Simulation summary

When a neutral As atom interacting with a neutral Hg atom in vacuum (lowest electronic state found, relative to the separate atoms) is calculated with scalar-relativistic PBE0 (remark: not checked against measurements), the interaction energy at a separation of 2.4 Å is 0.268 eV, the interaction energy at a separation of 2.6 Å is -0.009 eV and the interaction energy at a separation of 2.8 Å is -0.091 eV.
When a neutral He atom interacting with a neutral Zr atom in vacuum (lowest electronic state found, relative to the separate atoms) is calculated with scalar-relativistic MP2 (remark: not checked against measurements), the interaction energy at a separation of 1.3 Å is 5.792 eV, the interaction energy at a separation of 1.4 Å is 3.723 eV, the interaction energy at a separation of 1.5 Å is 2.410 eV, the interaction energy at a separation of 1.6 Å is 1.601 eV, the interaction energy at a separation of 1.8 Å is 0.826 eV and the interaction energy at a separation of 2 Å is 0.553 eV.
We ran scalar-relativistic LDA on a neutral N atom interacting with a neutral Rb atom in vacuum (lowest electronic state found, relative to the separate atoms) (remark: not checked against measurements) and found that its interaction energy at a separation of 0.45 Å is 759.0 eV, its interaction energy at a separation of 0.5 Å is 563.0 eV, its interaction energy at a separation of 0.6 Å is 328.9 eV, its interaction energy at a separation of 0.7 Å is 198.8 eV, its interaction energy at a separation of 0.8 Å is 119.0 eV and its interaction energy at a separation of 0.9 Å is 70.07 eV.
When a neutral H atom interacting with a neutral Ar atom in vacuum (lowest electronic state found, relative to the separate atoms) is calculated with scalar-relativistic PBE0 (remark: not checked against measurements), the interaction energy at a separation of 1.2 Å is 3.611 eV, the interaction energy at a separation of 1.3 Å is 2.721 eV, the interaction energy at a separation of 1.4 Å is 2.063 eV, the interaction energy at a separation of 1.5 Å is 1.566 eV, the interaction energy at a separation of 1.6 Å is 1.189 eV and the interaction energy at a separation of 1.8 Å is 0.683 eV.